{"compound": "hydroxylated (0001) surface of α-quartz SiO2 with 9.7 geminal Si-OH groups per nm²", "system": "etch step (*O)SiF3 + NH3(g) → *OH + SiF3(NH2)(g) (NH3 breaking the last Si-O back bond; once the site has reacted with 1 HF), 1.44 nm² supercell", "method": "transition-state theory on rev-vdW-DF2//r²SCAN+rVV10", "remark": "r2SCAN+rVV10 missed its lab check on barriers; a higher saddle may lie on the way; the products lie above the transition state", "log10 of the rate of crossing the barrier in s⁻¹ (from the gas at 1 Torr, per free site, 250 °C)": -2.8, "log10 of the rate of crossing the barrier in s⁻¹ (from the gas at 1 Torr, per free site, 600 °C)": -0.7, "log10 of the rate constant of crossing the barrier in s⁻¹ (from the adsorbed state, 25 °C)": -8.0, "log10 of the rate constant of crossing the barrier in s⁻¹ (from the adsorbed state, 250 °C)": 0.7, "log10 of the rate constant of crossing the barrier in s⁻¹ (from the adsorbed state, 600 °C)": 5.2}
{"compound": "H-terminated Si0.5Ge0.5(100)-(2×1) surface with one H per dimer atom", "system": "etch step H2O2(g) → H2O (near the surface, with no covalent bond to it) + O (on the site's own Ge and its neighbour Si), with the surface's Ge-Si (the named bond) parted (the first reaction of H2O2 near the Ge-Si dimer bond of (*Si)2(*SiH)GeH), initial bond lengths at one Si site: Si–H 1.49 Å, Si–Ge 2.38, 2.39, 2.44 Å, cell area 1.22 nm²", "method": "transition-state theory on rev-vdW-DF2//r²SCAN+rVV10", "remark": "r2SCAN+rVV10 missed its lab check on barriers; another bond may react more easily; one random arrangement of the alloy", "log10 of the rate of crossing the barrier in s⁻¹ (from the gas at 1 Torr, per free site, 25 °C)": -2.6, "log10 of the rate of crossing the barrier in s⁻¹ (from the gas at 1 Torr, per free site, 250 °C)": -0.4, "log10 of the rate of crossing the barrier in s⁻¹ (from the gas at 1 Torr, per free site, 600 °C)": 0.9, "log10 of the rate constant of crossing the barrier in s⁻¹ (from the adsorbed state, 25 °C)": 4.1, "log10 of the rate constant of crossing the barrier in s⁻¹ (from the adsorbed state, 250 °C)": 7.4}
{"compound": "Si(100)-(2×1), with one F on each dimer atom", "system": "etch step (*O)2(*SiF)SiF + HF(g) → (*O)2SiF2 + *SiHF (HF breaking the Si-Si dimer bond; O inserted in two of its back bonds), 1.18 nm² cell", "method": "transition-state theory on HSE06-D3(BJ)//r²SCAN+rVV10 with a ωB97M-V cluster correction", "remark": "r2SCAN+rVV10 missed its lab check on barriers", "log10 of the rate of crossing the barrier in s⁻¹ (from the gas at 1 Torr, per free site, 25 °C)": -22.3, "log10 of the rate of crossing the barrier in s⁻¹ (from the gas at 1 Torr, per free site, 250 °C)": -11.5, "log10 of the rate of crossing the barrier in s⁻¹ (from the gas at 1 Torr, per free site, 600 °C)": -5.6, "log10 of the rate constant of crossing the barrier in s⁻¹ (from the adsorbed state, 25 °C)": -16.3, "log10 of the rate constant of crossing the barrier in s⁻¹ (from the adsorbed state, 250 °C)": -4.0}
{"compound": "H-covered Ge(111)", "system": "reaction SiH2Cl2(g) + H* → SiHCl2* + H2(g) (exchange with a surface group; the two bonds swap partners) at a surface Ge atom, 1.25 nm² cell", "method": "transition-state theory on ωB97M-V//r²SCAN+rVV10", "remark": "not checked against measurements", "log10 of the rate of crossing the barrier in s⁻¹ (from the gas at 1 Torr, per free site, 300 °C)": -18.5, "log10 of the rate of crossing the barrier in s⁻¹ (from the gas at 1 Torr, per free site, 400 °C)": -15.4, "log10 of the rate of crossing the barrier in s⁻¹ (from the gas at 1 Torr, per free site, 500 °C)": -13.1, "log10 of the rate constant of crossing the barrier in s⁻¹ (from the adsorbed state, 300 °C)": -9.7, "log10 of the rate constant of crossing the barrier in s⁻¹ (from the adsorbed state, 400 °C)": -6.4, "log10 of the rate constant of crossing the barrier in s⁻¹ (from the adsorbed state, 500 °C)": -4.0}
{"compound": "(0001) surface of β-Si3N4 with 6.0 NH2 nm⁻² and 6.0 NH nm⁻²", "system": "etch step (*N)2SiF2 + H2O(g) → (*N)SiF2(OH) + *NH (H2O breaking the Si-N back bond; once the site has reacted with 1 HF; the site also has a dative bond to *NH2), surface unit cell of 1.50 nm²", "method": "transition-state theory on r²SCAN+rVV10", "remark": "this method missed its lab check on barriers; a higher saddle may lie on the way", "log10 of the rate of crossing the barrier in s⁻¹ (from the gas at 1 Torr, per free site, 25 °C)": -5.2, "log10 of the rate of crossing the barrier in s⁻¹ (from the gas at 1 Torr, per free site, 250 °C)": -2.4, "log10 of the rate of crossing the barrier in s⁻¹ (from the gas at 1 Torr, per free site, 600 °C)": -0.8, "log10 of the rate constant of crossing the barrier in s⁻¹ (from the adsorbed state, 25 °C)": -4.0, "log10 of the rate constant of crossing the barrier in s⁻¹ (from the adsorbed state, 250 °C)": 2.8, "log10 of the rate constant of crossing the barrier in s⁻¹ (from the adsorbed state, 600 °C)": 6.3}